Crystal & Symmetry & System & Method & Remark & Static dielectric constant \\
\hline
YSc$_3$O$_6$ & #148 & - & DFT (PBEsol) & - & 17.9 \\
Li$_2$TlGaS$_4$ & #82 & on the lattice of Li2TlGaSe4 & r2SCAN meta-GGA & - & 10.8 \\
ScZnRhO4 & Imma & +0.75% biaxial strain in the (100) plane & r2SCAN meta-GGA & doubtful & 13.4 \\
BaAs$_2$B$_2$O$_7$ & #155 & on the lattice of BaSb2B2O7 & r2SCAN meta-GGA & doubtful & 12.4 \\